When an O atom (bonded to 3 Ga; 2.63 Å from the defect) at an O vacancy (charge +2; the missing O was bonded to 3 Ga; nearest metals Ga at 2.1 Å, Ga at 2.1 Å, Ga at 2.2 Å, Ga at 3.1 Å and Ga at 3.1 Å) in a-Ga2O3 is calculated with HSE06 on r2SCAN geometries (remark: such values missed their lab check; a learned potential made the glass), the quadrupole coupling C_Q of ¹⁷O is 6.83 MHz.
We ran r2SCAN ΔSCF on an In atom (with a share of the trapped electrons; neighbours O at 2.17, 2.19, 2.25, 2.43 and 2.57 Å; nearest metal Zn at 2.69 Å; 1.89 Å from the defect) at an O vacancy (charge 0; the missing O was bonded to 2 In and 2 Zn; nearest metals Zn at 1.6 Å, In at 1.9 Å, In at 2.4 Å, Zn at 2.6 Å and Ga at 3.3 Å) in non-crystalline In–Ga–Zn oxide with [In]:[Ga]:[Zn] = 1:1:2 (remark: not checked against measurements; a learned potential made the glass) and found that its core-level In 3d binding-energy shift (relative to its element's mean in the defect-free film) is -0.07 eV.
When an N vacancy (charge +1; 5.3 Å into the amorphous Si3N4 from the interface at the N face (000-1) of Al0.25Ga0.75N; nearest its centre are Si at 1.4 Å, Si at 1.8 Å and N at 2.2 Å) in a stack of Si3N4 on the polar faces of Al0.25Ga0.75N is calculated with PBEsol on HSE06 geometries (remark: atoms' shifts narrowly missed their lab check; one small model of the interface; includes a wider rearrangement of the stack), the initial-state N 1s binding-energy shift caused by the defect (mean over 2 atoms 2.8 Å from the defect's centre, the lower in value of 2 sorts there) is -0.07 eV, the initial-state N 1s binding-energy shift caused by the defect (one atom 2.8 Å from the defect's centre, the higher in value of 2 sorts there) is 0.25 eV, the initial-state N 1s binding-energy shift caused by the defect (one atom 2.9 Å from the defect's centre, the lower in value of 2 sorts there) is -0.06 eV, the initial-state N 1s binding-energy shift caused by the defect (one atom 2.9 Å from the defect's centre, the higher in value of 2 sorts there) is 0.12 eV, the initial-state Si 2p binding-energy shift caused by the defect (one atom 3.0 Å from the defect's centre) is -0.06 eV and the initial-state N 1s binding-energy shift caused by the defect (one atom 3.1 Å from the defect's centre) is 0.02 eV.
We ran transition-state theory with Eckart tunneling on PBE0-D3(BJ)//ωB97X-D3(BJ) on the gas-phase reaction SiCl3F + HCl → SiCl4 + HF (remark: the same calculation in ωB97M-V missed its lab check on rates) and found that its log10 of the rate constant in cm³ molecule⁻¹ s⁻¹ (100 °C, high-pressure limit) is -36.0, its log10 of the rate constant in cm³ molecule⁻¹ s⁻¹ (200 °C, high-pressure limit) is -31.2, its log10 of the rate constant in cm³ molecule⁻¹ s⁻¹ (300 °C, high-pressure limit) is -28.0 and its log10 of the rate constant in cm³ molecule⁻¹ s⁻¹ (400 °C, high-pressure limit) is -25.7.
We ran RPBE on r2SCAN geometries on Fe diffusion via vacancies in MoC (space group P-6m2) (on C's site, paired with a vacancy of C) (remark: not checked against measurements) and found that its solute-vacancy binding energy (positive if they attract) is 0.31 eV.
We ran DD-r2SCAN on the (H(i) + Sc(Al)) complex in wurtzite AlN (net spin 1 μB at charge 0 and 0 μB at charge -1) (remark: one charge is never the lowest (negative U); such barriers missed their lab check, and real ones can be far lower) and found that its classical capture barrier from the configuration-coordinate curves (electron capture at charge 0) is 1.23 eV, its Marcus capture barrier (electron capture at charge 0) is 1.60 eV, its classical capture barrier from the configuration-coordinate curves (hole capture at charge -1) is 0.91 eV and its Marcus capture barrier (hole capture at charge -1) is 0.32 eV.
When the product complex of the gas-phase protolysis Ru(CH3)Cp(CO)2 + N2H4 → Ru(NH2NH)(CH3)(CO)2 + CpH (singlet) is calculated with ωB97M-V//ωB97X-D3(BJ) (remark: not checked against measurements), the enthalpy at 298 K relative to the separated reactants is 68.5 kJ/mol.
We ran r²SCAN on ScAl3 (space group Pm-3m) (L12 structure, under a constant hydrostatic pressure of 8 GPa, in shear on (111) along [11-2], other stresses relaxed, stress and strain counted from the hydrostatic state) and found that its distance between the Al-Al neighbours that the load stretches most (at 0% shear strain) is 2.817 Å, its distance between the Al-Al neighbours that the load stretches most (at 1.4% shear strain) is 2.836 Å, its distance between the Al-Al neighbours that the load stretches most (at 3.5% shear strain) is 2.865 Å, its distance between the Al-Al neighbours that the load stretches most (at 7% shear strain) is 2.917 Å, its distance between the Al-Al neighbours that the load stretches most (at 10.5% shear strain) is 2.974 Å and its distance between the Al-Al neighbours that the load stretches most (at 14% shear strain) is 3.038 Å.